Simulation summary

The (001) face of Ba5Ta4O14 (space group C2/m) was studied in RPBE, where its DFT-RPBE adsorption energy E_ads of H equals -0.39 eV.
Within DFT-r2SCAN, CsTa2WTe2S4 (space group Amm2) is found to have a volume per atom of 27.9 Å³/atom.
Within PBE0, Y2Be2O5 (space group P-1) is found to have a total magnetic moment per atom of 0.00 μB/atom.
Within r2SCAN+rVV10, HfZrAuGe3Te (space group P4/nmm) (non-spin-polarized) is found to have an E_form of -0.59 eV/atom.
Within DFT-PBEsol, MgPt4In (space group I4/mmm) is found to have a calculated electronic band gap of 0.00 eV.
Cr23C6-type Co23B6 was studied in DFT-r2SCAN, where its total magnetic moment per atom equals 1.19 μB/atom.
Within DFT-r2SCAN, AgInSnSe2S2 (space group Imma) is found to have a calculated electronic band gap of 0.63 eV.
Within r2SCAN+rVV10, the (0001) face of SrPb2TeSe2 (space group P-3m1) is found to have a γ_surf of 0.51 J/m2.
Within r2SCAN, harmonic, BaSrMgWO6 (space group F-43m) is found to have a frequency of the lowest-lying optic mode at the Brillouin-zone centre (r²SCAN, imaginary taken as negative) of 14 cm^-1, a maximum Γ-point phonon frequency ω_max (r²SCAN, no non-analytic term correction) of 839 cm^-1, a r2SCAN frequency of the softest cell-doubling mode (imaginary shown as negative) of 75 cm^-1, a largest-magnitude imaginary frequency in the r2SCAN phonon spectrum (shown as negative, 0 if none) of 0 cm^-1, a r²SCAN maximum phonon frequency ω_max of 839 cm^-1 and a first moment of the normalized r2SCAN phonon density of states of 325 cm^-1.
Within DFT-r2SCAN, MgAl2SiC3 (space group Pnma) is found to have a total magnetic moment per atom of 0.00 μB/atom.
BaZnSbF (space group P4/nmm) was studied in r2SCAN+rVV10, where its B_0 equals 49 GPa.
SrLa3Sc2Ir2O12 (space group P1) was studied in DFT-r2SCAN, where its E_form equals -2.95 eV/atom.
BaCe4N6 (space group P2/m) was studied in a learned potential, on a structure that the potential relaxed and DFT didn't, where its equilibrium volume V_0 from ML force field relaxation only (no DFT relaxation) equals 18.60 Å³/atom, its MLFF formation energy E_form of the MLFF-optimised structure without DFT re-optimisation equals -1.298 eV/atom and its energy relative to competing phases from a machine-learning potential, on a geometry optimized with the potential but not with DFT equals 80 meV/atom.
Be2SeS (space group Pmc21) was studied in DFT-HSE06, where its hole Fermi surface complexity factor (HSE06) equals 1.3, its smallest principal hole effective mass (HSE06) equals 0.26 m0, its m_h* in the heaviest direction (HSE06) equals 1.58 m0, its smallest HSE06-calculated vertical energy distance from the hole band to the next band near the VB edge equals 0.18 eV, its assured hole Fermi surface complexity factor (HSE06) equals 1.3 and its assured valence-band density of states effective mass at the HSE06 level equals 0.62 m0.
Within r2SCAN+rVV10, MgNiAl6V8O32 (space group R3) is found to have a B_0 of 62 GPa.
Within DFT-r2SCAN, the (111) surface of CrTi2N3 (space group P4/nmm) is found to have an E_vac − E_F of 3.24 eV.